First-principles data

At the DFT (PBEsol) level, NZnZr2 (#63) shows a minimum optical phonon frequency ω_min at the Γ point (imaginary modes negative) of 103.9 cm⁻¹.

At the B1WC level, F2INa3 (#164) shows a minimum optical phonon frequency ω_min at the Γ point (imaginary modes negative) of 65.94 cm⁻¹.